First-principles data

We ran WC on Pb2CaS3 (P-3m1) and found that its electron band mass is 0.22 m_e.
When Ca3PbF8 (Pm-3m) is calculated with DFT (r2SCAN), the electron band mass is 1.10 m_e.
We ran PBEsol+D3 on Ba2Al2O5 (I-42m) and found that its electron band mass is 0.54 m_e.
When PbCu2O2 (I41/amd) is calculated with DFT (r2SCAN), the electron band mass is 0.37 m_e.
When ScSb3SeTe5 (R3m) is calculated with optB88-vdW (remark: doubtful: the gap is so narrow that the bands may be inverted), the electron band mass is 0.18 m_e.
We ran DFT (PBEsol) on Si2SeO3 (C2) and found that its electron band mass is 0.43 m_e.
We ran BEEF-vdW on ScAuO2 (R-3m) and found that its electron band mass is 0.62 m_e.
When KVI3 (P63/mmc) is calculated with DFT (r2SCAN) (remark: not the ground state), the electron band mass is 2.28 m_e.